crystal  system  functional  remark  result
ZrCp(NMe2)3 adsorbed on TiN(111), with a full layer of O in the places of the next N  adsorbed without dissociation, 0.68/nm²  vdW-DF2  an idealized termination; a bond of the surface opens  length of the shortest adsorbate-to-surface N-Ti bond 2.09 Å
NH2 on anatase TiO2(101) with a fluorinated surface of 5.2 terminal F and 5.2 bridging F per nm²  adsorbed without dissociation, 0.86/nm²  r²SCAN+rVV10  -  length of the shortest adsorbate-to-surface N-Ti bond 2.22 Å; largest adsorption-induced change in N-H bond length -0.006 Å